First-principles data

* rhombohedral Zr₂Cu₃Si (zirconium copper silicide) [R3̄m, no. 166]: DFT-r2SCAN theoretical density 7.409 g/cc, mean nearest-neighbour (NN) spacing 2.649 Å, lattice parameter a 5.040 Å, c 12.26 Å, Cu-site bond length averaged over the 12 nearest neighbours 2.732 Å